DFT results

| compound | case | functional | remark | nuclear quadrupole coupling constant C_Q of ⁶⁷Zn [MHz] | EFG asymmetry parameter η |
|---|---|---|---|---|---|
| amorphous InGaZnO4 (cooled at 3 K/ps) | Zn atom (bonded to 4 O; 2.82 Å from the defect) at interstitial H (charge -1; as a hydroxyl; nearest metals Zn at 2.5 Å, Ga at 2.7 Å, Ga at 2.8 Å, Zn at 2.8 Å and In at 2.9 Å) | DFT-r2SCAN | such values missed their lab check; a learned potential made the glass; metals trap two of the electrons, and in HSE06 such forms are almost never as stable as charge +1 | -29.8 | 0.45 |